Calculations on an ordered alloy with Ca on 1 of 8 Al sites in AlN (P63mc) (wurtzite structure, neutral Al7CaN8 cell of symmetry Cm, in tension along [0001], other stresses relaxed) with DFT (r2SCAN) (remark: the cell distorts with no load, and only one orientation of that was followed) yield a volume change (at 12.2% tensile strain) of 8.2 %, a volume change (at 12.5% tensile strain) of 8.5 % and a volume change (at 12.8% tensile strain) of 8.8 %.